DFT results

An O atom (bonded to 3 Ga at 1.85 to 1.90 Å) in amorphous phase of InGaZnO4 (270 K/ps quench) (quenched sample no. 6, free of defects) was studied in HSE06 on r2SCAN geometries (remark: such values missed their lab check; a learned potential made the glass), where its quadrupole coupling C_Q of ¹⁷O equals 5.75 MHz.